MS-PBEl predicts that monoclinic Cu6Ag2PtIr [Pm] has a DOS within ~0.4 eV of EF of 0.426 states/eV per atom.
hybrid DFT (HSE06) predicts that tetragonal CdMgSi2P4 [I-4] (-1.2% biaxial strain in the (001) plane) has a volume of 21 Å³/atom.
GFN1-xTB (tight binding) gives 2H-tungsten diselenide (-3% uniaxial strain along [11-20]) a ΔE vs. the undeformed cell of 10.38 meV/atom and a uniaxial stress (+ tensile, − compressive) of -6.165 GPa.
r2SCAN-L predicts that trigonal TiZrN2 [P-3m1] has a volume of 11 Å³/atom.
MACE-MPA-0+D3(BJ) (machine-learned potential) predicts that monoclinic InAlB2PAs3 [Cm] has a volume of 18 Å³/atom.
DFT (PBEsol) predicts that orthorhombic NiSc2As [Amm2] has a formation energy from the elements of -1.0 eV/atom.
bond-order (force field) gives zinc blende cadmium selenide [F-43m] (-1.5% uniaxial strain along [110]) a ΔE vs. the undeformed cell of 1.293 meV/atom and a uniaxial stress (+ tensile, − compressive) of -0.954 GPa.
DFT (r2SCAN) gives tetragonal AgK2SbO4 [I-4] a volume of 18 Å³/atom.
DFT (PBEsol) predicts that trigonal GeSi2 [P3m1] (-2.4% uniaxial strain along [0001]) has a volume of 20 Å³/atom.
PBE0+SOC predicts that rhombohedral Ga5N2As3 [R3m] has a volume of 18 Å³/atom.
hybrid DFT (HSE06) predicts that KPN2 [Fd-3m] has a volume of 13 Å³/atom.
PET-OMAD-S (machine-learned potential) gives monoclinic Sn2PbMgS3Se [Pm] a Hill-averaged shear modulus GH of 20.73 GPa, a Hill Young's modulus EH of 52.88 GPa, a ν (Hill average) of 0.276, a vL (polycrystal) of 3.438 km s⁻¹, an aggregate shear-wave velocity VS of 1.914 km s⁻¹ and a θD from the mean sound velocity of 221.1 K.
LC-ωPBE predicts that cubic PdZrBa2O6 [Fm-3m] has a bulk modulus B0 of 186 GPa.
hybrid DFT (HSE06) gives tetragonal SnSc2MgN4 [I-42m] a volume of 14 Å³/atom.
SOGGA gives Na2GeN2 [I4/mmm] (-0.75% biaxial strain in the (100) plane) a calculated Eg of 0.4 eV.
TM gives orthorhombic In3SbSeS [Cmcm] (remark: doubtful: it includes the strain energy of another functional's geometry) a formation energy from the elements of -0.3 eV/atom.